At the PET-MAD-S 1.6 (machine-learned potential) level, Au₅Pt (#12) shows a lowest zone-centre optic mode frequency (negative when imaginary) of 55.46 cm-1.

According to r²SCAN, AgNi₃Co₂ (#123) (+1.5% biaxial strain in the (001) plane) has a strain perpendicular to the (001) plane of -1.907 %.

According to Stillinger-Weber (force field), Zn₃HgCdS₅ (#160) has a Hill-averaged shear modulus G_H of 31.70 GPa, a Young's modulus E in the Hill approximation of 84.49 GPa, an elastic stiffness coefficient c11 of 134.6 GPa, an elastic stiffness coefficient c12 of 61.52 GPa, an elastic stiffness coefficient c13 of 58.44 GPa and an elastic stiffness coefficient c33 of 130.8 GPa.

At the GGA-PBEsol level, ordered CdS₀.₈Te₀.₂ (#82) shows a lowest zone-centre optic mode frequency (negative when imaginary) of 48.53 cm-1.

According to DD-PBE0, ZnK₂MgF₆ (#225) has a theoretical energy band gap of 11.76 eV.

At the HSE level, AlSc₃N (#194) shows a lowest zone-centre optic mode frequency (negative when imaginary) of 125.6 cm-1.

At the PET-OMAD-S (machine-learned potential) level, LaMo2Ga2C (P4/mmm) shows a volume per atom of 16.7 Å³/atom.

According to GGA-PBEsol, GaPd₂Zr (#194) has a lowest zone-centre optic mode frequency (negative when imaginary) of 75.68 cm-1, a basal-plane resistivity due to electron-phonon scattering at 300 K of 22.58 micro-ohm cm, a 300 K lattice-scattering resistivity along c of 37.32 micro-ohm cm, an electron-phonon interaction constant lambda of 0.499 and an electron mean free path at 300 K of 4.917 nm.